- aluminium nitride, Co_Al, global-minimum configuration found for each charge state: DD-r2SCAN (remark: not checked against measurements) relaxation volume in charge state +1 with the Fermi level at the valence band maximum 1.2 Å³, relaxation volume at charge +1, Fermi level at the bottom of the conduction band 8.2 Å³, strain derivative of the defect formation energy, dE_f/dε, for biaxial tension in the (001) plane, q = +1, EF at the VBM 77 meV/%, strain derivative of the defect formation energy under uniaxial tension along [100], charge state +1, Fermi level at the VBM 28 meV/%
- water attack on cluster-modeled SiGe (SiH2(OH)-GeH3) with Si-Ge bond rupture in aqueous solution, model with 3 extra explicit waters, reacting associatively in pure water: PBE0-D3(BJ)/SMD//B3LYP-D4 (remark: this method missed its lab check; ωB97M-V's barriers for Ge and SiGe are far above those from measured etch rates) maximum Gibbs energy rise from the reactants or any minimum to a later transition state at 25 °C 87.5 kJ mol⁻¹, log10 of the reaction rate per bond in 1/s from the Eyring equation for pure water at 25 °C -2.5
- elemental silicon, (V_Si + N_Si) complex, charge 0, spin 1/2, about Cs symmetry, nucleus: N with 3 Si at 1.83 Å, part of the defect, 4.41 Å from the atom with the most spin: r2SCAN on HSE06 geometries ¹⁴N quadrupole coupling constant e²qQ/h -3.26 MHz, spin-up minus spin-down electron count in the atom's Voronoi cell 0.005 electrons
- gas-phase reaction RuBr → Ru + Br: CCSD(T)//PBE0-D3(BJ) (remark: not checked against measurements; spin-orbit coupling is treated only roughly; the program warned about an electronic state) enthalpy of bond dissociation at 298 K 294.4 kJ mol⁻¹
- Al_W in free-standing monolayer 2H-WS2: dielectric-dependent range-separated hybrid r2SCAN (remark: such values missed their lab check) (1−/2−) CTL above the VBM 2.54 eV, (1−/2−) CTL below the CBM 0.39 eV, (-1/-2) charge transition level relative to the vacuum level -3.89 eV
- PH adsorbed on Co(0001): r2SCAN+rVV10//rev-vdW-DF2 (remark: the same calculation in rev-vdW-DF2 missed its lab check) formation energy referenced to gas-phase PH3 and H2 -1.35 eV
- the aqueous cleavage of the Si-Si bond of SiH-Si across the dimer of a nine-atom cage cut from Si(100) and capped with H (a cluster model of silicon) by OH⁻, 3 further explicit waters, etchant at 1 mol/L, associative path: ωB97M-V/C-PCM//B3LYP-D4 (remark: this method missed its lab check) ΔGPC relative to isolated reactants (T = 25 °C) -65.9 kJ mol⁻¹
- gas-phase negative ion formation via e⁻ + TeI4 → TeI3 + I⁻: ωB97M-V//ωB97X-D3(BJ) (remark: not checked against measurements) 0 K thermochemical threshold energy -1.97 eV
- the reaction Ta((CH3)3CNH)(NH3)* → Ta((CH3)3CN)(NH3)* + H* on N-terminated ε-TaN(10-11): harmonic transition-state theory on optB88-vdW//rev-vdW-DF2 (remark: the same calculation in rev-vdW-DF2 missed its lab check on barriers; the barrier may be too low, as DFT didn't follow the whole path) lg(k_fwd/s⁻¹) at 200 °C 6.5, lg(k_fwd/s⁻¹) at 300 °C 7.8, lg(k_fwd/s⁻¹) at 400 °C 8.6, log10(k_rev/s⁻¹) at 300 °C, per site at unit coverages -1.1
- gaseous Y(MeCp)2, name: bis(methylcyclopentadienyl)yttrium: ωB97M-V without VV10//ωB97X-D3(BJ) (remark: not checked against measurements) static isotropic electronic polarizability α_iso 35.8 Å³
- amorphous oxide of In and Zn in the atomic ratio 1:3, O atom (bonded to 1 In and 4 Zn; 3.90 Å from the defect) at interstitial H (charge +1; as a hydroxyl; nearest metals Zn at 2.3 Å, Zn at 2.4 Å, Zn at 2.4 Å, Zn at 2.6 Å and Zn at 2.6 Å): r²SCAN (remark: not checked against measurements; a learned potential made the glass; without the cell's charged background, about 0.2 eV higher per unit of positive charge; with the core hole its sign may differ) initial-state O 1s binding energy relative to the average for oxygen in the defect-free film 0.22 eV, initial-state O 1s core-level shift (CLS) from the same atom's binding energy in the pristine structure 0.10 eV
- wurtzite Al0.75Sc0.25N doped with 8.33% Ga on the cation sites, (0001) film, -3% biaxial strain, one Al32Sc12Ga4N48 SQS, lowest-barrier unconstrained switching path found, 48 f.u.: HSE06 on r2SCAN+rVV10 geometries computed band-gap energy (at the transition state) 4.50 eV
- orthorhombic platinum digermanide (Pnnm), relaxed using the r2SCAN functional, c the shortest axis and b the longest: LAK Fermi velocity averaged over the Fermi surface 6.45 ×10⁵ m/s
- polar orthorhombic (Pca21) ZrO2 with Mg on 3.12% of the cation sites and compensating vacancies on 1.56% of the O sites, (111) film at -3% biaxial strain, one quasi-random Zr31MgO63 cell, uniform polarization reversal with the polar and spacer layers swapping roles: r2SCAN+rVV10 (remark: not checked against measurements) energy barrier for polarization reversal 34.2 meV per formula unit, energy offset of the reversed-polarization state from the starting state, without dopant migration 31.6 meV per formula unit, Ps = ΔP/2 along the c axis 53.4 μC cm⁻², Ps along the film normal 32.3 μC cm⁻²
- clean Si0.75Ge0.25(001)-2×1, band of the symmetric Si-H stretch of SiH2 bonded to Si (one mode per cell) at the reacting site after the step Si2H6(g) → Si2H5* + H* (at the two atoms of one dimer (bare Si and bare Si)), 2.4 nm² surface cell: rev-vdW-DF2 (remark: not checked against measurements; the product may have lower forms) IR intensity per cell with the field normal to the surface 4.4 km/mol
- Al(CH3)* on Cu(111), supercell area of 0.9 nm²: RPBE//rev-vdW-DF2 (remark: not checked against measurements) mean formation energy per adsorbate at 1.1 per nm², against Al(s), CH4(g) and H2(g) 0.22 eV, mean formation energy per adsorbate at 4.4 per nm², against Al(s), CH4(g) and H2(g) 0.25 eV, mean formation energy per adsorbate at 6.7 per nm², against Al(s), CH4(g) and H2(g) 0.29 eV, mean formation energy per adsorbate at 7.8 per nm², against Al(s), CH4(g) and H2(g) 0.38 eV, mean formation energy per adsorbate at 8.9 per nm², against Al(s), CH4(g) and H2(g) 0.58 eV, mean formation energy per adsorbate at 10.0 per nm², against Al(s), CH4(g) and H2(g) 0.70 eV